Calculated properties

| crystal | case | method | remark | result |
|---|---|---|---|---|
| homogeneous gas-phase protolytic reaction between SiCl(CH3)2(OCH3) and CH3OH producing SiCl(CH3)(OCH3)2 and CH4 | - | r²SCAN-D4//ωB97X-D3(BJ) | - | 298 K reaction enthalpy -116.8 kJ/mol |
| the gas-phase oxidative addition Mo(CH2CHCHCH2)2 + SiH2Cl2 → MoH(CH2CHCHCH2)2(SiHCl2) | - | PBE0-D3(BJ)//ωB97X-D3(BJ) | the same calculation in ωB97M-V missed its lab check on transition metals' reaction enthalpies; the bond is only partly broken in the product | 298 K reaction enthalpy -191.4 kJ/mol |
| gas-phase protolysis PtH2(CH3)Cp + H2 → PtH3Cp + CH4 | - | CCSD(T)//ωB97X-D3(BJ) | the same calculation in ωB97M-V missed its lab check on transition metals' reaction enthalpies | 298 K reaction enthalpy -81.7 kJ/mol |
| homogeneous gas-phase protolytic reaction between SiCl2(OCH3)2 and CH3OH producing SiCl(OCH3)3 and HCl | - | r²SCAN-D4//ωB97X-D3(BJ) | - | 298 K reaction enthalpy -21.7 kJ/mol |
| gas-phase abstraction SiH(N(CH3)2)3 + F → Si(N(CH3)2)3 + HF | - | ωB97M-V//ωB97X-D3(BJ) | - | 298 K reaction enthalpy -159.6 kJ/mol; Gibbs free energy of reaction at 100 °C and 1 bar -172.6 kJ/mol; Gibbs free energy of reaction at 200 °C and 1 bar -175.8 kJ/mol; Gibbs free energy of reaction at 300 °C and 1 bar -178.9 kJ/mol; Gibbs free energy of reaction at 400 °C and 1 bar -181.9 kJ/mol |
| gas-phase reaction Ru(chd)(CO)2 + Si(OH)2(OSiH3)2 → RuH(OSi(OH)(OSiH3)2)(chd)(CO)2 | second reactant: a molecular model of a geminal silanol; surface modeled: silica; chd: 1,3-cyclohexadiene | PW6B95-D3(BJ)//ωB97X-D3(BJ) | not checked against measurements; the new group bends back onto the metal, which a surface may not allow | 298 K reaction enthalpy -41.4 kJ/mol |
| bimolecular gas-phase exchange TaBr5 + TiCl4 → TaBr4Cl + TiBrCl3 | - | ωB97M-V//ωB97X-D3(BJ) | not checked against measurements | 298 K reaction enthalpy -3.5 kJ/mol; Gibbs free energy of reaction at 100 °C and 1 bar -10.2 kJ/mol; Gibbs free energy of reaction at 200 °C and 1 bar -12.0 kJ/mol; Gibbs free energy of reaction at 300 °C and 1 bar -13.9 kJ/mol; Gibbs free energy of reaction at 400 °C and 1 bar -15.7 kJ/mol |
| bimolecular gas-phase exchange RuH(O)F3 + BH3 → RuH2(O)F2 + BH2F | - | ωB97M-V//ωB97X-D3(BJ) | not checked against measurements; a species has a lower, rearranged form | 298 K reaction enthalpy -193.8 kJ/mol; Gibbs free energy of reaction at 100 °C and 1 bar -200.3 kJ/mol; Gibbs free energy of reaction at 200 °C and 1 bar -202.0 kJ/mol; Gibbs free energy of reaction at 300 °C and 1 bar -203.6 kJ/mol; Gibbs free energy of reaction at 400 °C and 1 bar -205.1 kJ/mol |
| bimolecular gas-phase exchange NbH2Cl3 + AlH3 → NbH3Cl2 + AlH2Cl | - | r²SCAN-D4//ωB97X-D3(BJ) | not checked against measurements | 298 K reaction enthalpy -27.7 kJ/mol |
| bimolecular gas-phase exchange ScH2Br + BH3 → ScH3 + BH2Br | - | r²SCAN-D4//ωB97X-D3(BJ) | not checked against measurements | 298 K reaction enthalpy 144.9 kJ/mol |
| protolytic cleavage of a ligand from PtF6 by CH3CH(CH3)OH yielding Pt(CH3CH(CH3)O)F5 and HF in the gas phase | - | PBE0-D3(BJ)//ωB97X-D3(BJ) | the same calculation in ωB97M-V missed its lab check on transition metals' reaction enthalpies; a species has a lower, rearranged form; strong spin-orbit coupling is left out | 298 K reaction enthalpy -150.1 kJ/mol |
| gas-phase protonolysis WO2Cl2 + CH3CH(CH3)OH → WO2(CH3CH(CH3)O)Cl + HCl | - | PW6B95-D3(BJ)//ωB97X-D3(BJ) | the same calculation in ωB97M-V missed its lab check on transition metals' reaction enthalpies | 298 K reaction enthalpy -9.3 kJ/mol |